First-principles data

At the PBEsol level, InAlS2 (Ima2) shows a shear sound speed (polycrystalline) of 2.438 km/s and a Debye temperature from elastic wave velocities of 282.9 K.
At the HISS level, V2W5(0 0 1) (C2/m) (6.9 Å thick film) shows a computed Eg of 0.0 eV.
According to HSE06, the (100) surface of Zn2Ga2Al3 (C2/m) (17.1 Å film) has a density of states within about 0.2 eV of the Fermi energy of 0.323 states/eV per atom.
At the PET-OMat-S (machine-learned potential) level, Mg4SnSe5 (Imm2) shows a Debye temperature from elastic wave velocities of 141.2 K.
Experimentally, CdTe (phase not stated) has an ionisation energy of 5.78 eV (p-type, quoted as hole affinity). According to PBEsol, the (10-10) surface of wurtzite CdTe (P63mc) (11.9 Å film) has an E_vac − E_VBM of 5.3 eV.
At the HSEsol level, an isolated sheet of IrNiSe4 (C2/m) (1 layer thick) shows a computed Eg of 0.0 eV.
At the PBEsol level, KRbGeI4 (Cmcm) (remark: doubtful: it relaxed to a cell whose proportions differ from the given one's by over 8%) shows a conduction-band effective mass of 0.13 m_0.
At the HISS level, SnGeTe2(0 1 0) (Cm) (10.7 Å thick film) shows a conduction band minimum below the vacuum level of 4.1 eV.
At the WC level, 4H-germanium(10-11) (H-passivated thin film, t = 10.9 Å) shows an E_vac − E_VBM of 4.3 eV.
At the HSE12 level, MgPbF6 (R-3) shows a computed direct band gap of 6.110 eV.
At the r2SCAN+rVV10 level, MoRu4Co(11-20) (P-6m2) (8.1 Å thick film) shows a computed Eg of 0.0 eV.
According to r2SCAN+rVV10+SOC, the (110) surface of Tl2TiCl2Br4 (C2/m) (11.5 Å film) has a conduction band minimum below the vacuum level of 5.0 eV.
At the TM level, Ti3ZrO (Pm-3m) shows a density of states within about 0.4 eV of the Fermi energy of 0.889 states/eV per atom.
At the PBEsol+U level, the (1 0 0) surface plane of AmOCl (americium oxychloride) (P4/nmm) (5.9 Å thick film) (remark: doubtful: it includes the strain energy of another functional's geometry) shows a surface energy per unit area of 0.9 J/m^2.
At the r²SCAN level, KTl2Br3 (Immm) (remark: doubtful) shows a conduction-band effective mass of 0.49 m_0.
At the r²SCAN level, Nb4CoAg2 (Cmmm) shows a density of 9.265 g/cm^3, a mean nearest-neighbour (NN) spacing of 2.582 Å, a lattice constant a of 5.185 Å, a cell parameter along the b axis of 8.848 Å, a lattice constant c of 5.050 Å and an avg. distance from Co to its 12 NNs of 2.788 Å.
According to HSE06, In4Al3P5Sb2 (Cm) has a computed largest spacing between adjacent energy levels near the Fermi level of 1.208 eV and a computed highest occupied to lowest unoccupied eigenvalue gap of 1.208 eV.
At the r2SCAN+D3(BJ)-ATM level, a sheet of InGaSeTe (remark: doubtful) shows a conduction band minimum below the vacuum level of 4.6 eV.
At the SOGGA level, the Mo_Nb defect in NbRu3Si2 (P4/mmm) (1 out of 4) shows a density of states within about 0.4 eV of the Fermi energy of 0.566 states/eV per atom.
According to LDA, Ta substituting for W in Ti2WMoTe8 (P-6m2) (1 in 4) has a density of states within about 0.4 eV of the Fermi energy of 0.531 states/eV per atom.
According to OFR2, Y2ScCu3 (P4/mmm) has a density of states within about 0.4 eV of the Fermi energy of 0.731 states/eV per atom.
According to r²SCAN, the neutral Ar_i defect in Ca6AuAg (I4/mmm) (32-atom supercell, elemental reference states) has a formation enthalpy of 2.4 eV.
At the r²SCAN level, SrMgAgAl2 (Imm2) shows a density of states within about 0.2 eV of the Fermi energy of 0.469 states/eV per atom.
According to MS-PBEl, TiCoAl (Cmcm) (remark: doubtful: it includes the strain energy of another functional's geometry) has a ΔHf of -0.5 eV atom⁻¹.